{"compound": "Cl1 Pr3 S8 Si2", "space_group": "C2/c", "method": "r²SCAN", "remark": "4f moments left out", "net magnetization [μ_B/atom]": 0.00}
{"compound": "O3 Sr1 Ti1", "space_group": "R3̄", "method": "r²SCAN", "net magnetization [μ_B/atom]": 0.00}
{"compound": "In1 Sr1", "space_group": "Fdd2", "method": "r2SCAN+rVV10", "net magnetization [μ_B/atom]": 0.00}
{"compound": "Co3 Pt7", "space_group": "C2/m", "method": "r²SCAN", "net magnetization [μ_B/atom]": 0.88}
{"compound": "NaCl·2H2O", "space_group": "P21/c", "method": "r2SCAN+rVV10", "net magnetization [μ_B/atom]": 0.00}
{"compound": "CaCoSi2O6", "space_group": "C2/c", "method": "r2SCAN+U", "net magnetization [μ_B/atom]": 0.00}
{"compound": "Ge1 Mn1 Zr1", "space_group": "Pnma", "method": "r²SCAN", "net magnetization [μ_B/atom]": 0.00}
{"compound": "Ge2 Ru1", "space_group": "C2/m", "method": "r²SCAN", "net magnetization [μ_B/atom]": 0.00}
{"compound": "Ag2 Zn7", "space_group": "Cmcm", "method": "r²SCAN", "net magnetization [μ_B/atom]": 0.00}
{"compound": "Nb1 O28 Ta7 Zn8", "space_group": "Cm", "method": "r2SCANh", "net magnetization [μ_B/atom]": 0.00}
{"compound": "hexagonal WS₂", "method": "r²SCAN", "net magnetization [μ_B/atom]": 0.00}
{"compound": "S4 Se4 Si1 V4", "space_group": "F4̄3m", "method": "r2SCAN+rVV10", "remark": "the magnetic order is undecided", "net magnetization [μ_B/atom]": 0.00}
{"compound": "SrHf4N6", "space_group": "Cmcm", "method": "r²SCAN", "net magnetization [μ_B/atom]": 0.00}
{"compound": "Zn2Ni9O13", "space_group": "C2/m", "method": "r²SCAN", "remark": "the magnetic order is undecided", "net magnetization [μ_B/atom]": 0.00}
{"compound": "Al3 Rh1 Ta2", "space_group": "P6₃/mmc", "method": "r²SCAN", "net magnetization [μ_B/atom]": 0.00}
{"compound": "Al1 N27 Sc18 Y8", "space_group": "P3m1", "method": "r2SCANh", "net magnetization [μ_B/atom]": 0.00}
{"compound": "As2 Ge1 Mg1", "space_group": "I4̄2d", "method": "PBEsol", "net magnetization [μ_B/atom]": 0.00}
{"compound": "Cs2 Hg1 Te1", "space_group": "Fm3̄m", "method": "r2SCANh", "net magnetization [μ_B/atom]": 0.00}
{"compound": "K2Sn3O7", "space_group": "Pnma", "method": "r²SCAN", "net magnetization [μ_B/atom]": 0.00}
{"compound": "Mn1 Rh3", "space_group": "Pm3̄m", "method": "r2SCAN+rVV10", "net magnetization [μ_B/atom]": 0.00}
{"compound": "Ca19 In8 N7", "space_group": "Fm3̄m", "method": "r²SCAN", "remark": "the magnetic order is undecided", "net magnetization [μ_B/atom]": 0.02}
{"compound": "Cd2 Mg2 Se1 Te3", "space_group": "P4̄m2", "method": "r2SCAN+rVV10", "net magnetization [μ_B/atom]": 0.00}
{"compound": "Hf1 Pd5", "space_group": "C2/m", "method": "r2SCAN+rVV10", "net magnetization [μ_B/atom]": 0.00}
{"compound": "C1 Sb3 Th5", "space_group": "P6₃/mcm", "method": "r²SCAN", "net magnetization [μ_B/atom]": 0.00}
{"compound": "Li2 Sm2 Zn15", "space_group": "R3̄m", "method": "r²SCAN", "remark": "4f moments left out", "net magnetization [μ_B/atom]": 0.00}
{"compound": "Ti9In3O2", "space_group": "C2/m", "method": "r²SCAN", "net magnetization [μ_B/atom]": 0.00}
{"compound": "N16 V1 Y7 Zr8", "space_group": "P1̄", "method": "r²SCAN", "net magnetization [μ_B/atom]": 0.00}
{"compound": "fluorite-type CoSi₂", "space_group": "Fm3̄m", "method": "r²SCAN", "net magnetization [μ_B/atom]": 0.00}
{"compound": "Li1 Mn1 O4 V1", "space_group": "Cmcm", "method": "r²SCAN", "net magnetization [μ_B/atom]": 0.00}
{"compound": "B1 F8 Sb1", "space_group": "P2₁/c", "method": "r²SCAN", "net magnetization [μ_B/atom]": 0.00}
{"compound": "Bi1 Pt2 Te3", "space_group": "P3̄m1", "method": "r²SCAN", "net magnetization [μ_B/atom]": 0.00}
{"compound": "Sb2 Sc3 Se1", "space_group": "C2/m", "method": "r²SCAN", "net magnetization [μ_B/atom]": 0.00}